Calculated properties

GW (G0W0 from r²SCAN) predicts that AgCu2AsS4 [I-42m] has a calculated direct band gap of 1.00 eV, a calculated band gap with SOC of 0.99 eV and a calculated minimum direct band gap with spin-orbit coupling of 0.99 eV.
r2SCAN predicts that the Mössbauer signal from 197Au nuclei in Rh-Au-Zn compound RhAu₂Zn₈ [C2/m, #12] has a Mössbauer quadrupole splitting of gold of 0.97 mm/s, an electric field gradient V_zz at Au of 9.16 ×10²¹ V/m² and an Au quadrupolar asymmetry parameter η_Q of 0.12.
HSE06 + spin-orbit coupling predicts that Ruddlesden–Popper Cs₂SnI₂Cl₂ has an intrinsic thermopower at 900 K of 54 μV K⁻¹.
PBE0 predicts that Cl on O's site next to Sr on Zr's site in monoclinic ZrO2 [P21/c] has a trap level E_t − E_v (3+/4+) of 0.72 eV and a trap level E_t − E_v (2-/-) of 5.47 eV.
DD-RSH-CAM gives an antimony-on-fluorine antisite (SbF) in SrMgSbF [P4/nmm, #129] (remark: further charges may be stable) a trap level E_t − E_v (0/2+) of 0.79 eV, a trap depth E_c − E_t (0/2+) of 1.18 eV, an acceptor ionization energy (-/0) of 1.73 eV and a trap depth E_c − E_t (-/0) of 0.24 eV.
r²SCAN with HSE06 band edges predicts that a chromium-for-vanadium substitution (Cr(V)) in tetragonal scheelite BiVO₄ (remark: further charges may be stable) has a trap level E_t − E_v (-/+) of 1.96 eV and a trap depth E_c − E_t (-/+) of 1.33 eV.
r2SCAN gives the scandium nickel iridium germanide Sc₂Ni₃IrGe₄ [P-4m2, #115] an electric field gradient V_zz at Ir of -4.41 ×10²¹ V/m² and an Ir quadrupolar asymmetry parameter η_Q of 0.00.
r2SCAN gives the 197Au Mössbauer spectrum of AgMnAuO4 [Imma] a Mössbauer quadrupole splitting of gold of 1.92 mm/s, an electric field gradient V_zz at Au of 17.0 ×10²¹ V/m² and an Au quadrupolar asymmetry parameter η_Q of 0.64.